DFT results

reaction cyclo[CH2CH2CHCHCH]* → CpH* + H* on Si-terminated C49-TiSi2(021) (axes a < c < b)
functional: harmonic transition-state theory on RPBE//rev-vdW-DF2
log10 of the forward rate constant in s⁻¹ (200 °C): 4.5
log10 of the forward rate constant in s⁻¹ (300 °C): 6.0
log10 of the forward rate constant in s⁻¹ (400 °C): 7.1
log10 of the backward rate constant in s⁻¹ (300 °C, per site at unit coverages): 7.0